Simulation summary

Within MACE-MPA-0 (machine-learned potential), a Va_Cr (q = 0) center in CrTiC2 (No. 166) (28-atom cell, from the pure elements) is found to have a defect formation energy of 4.56 eV.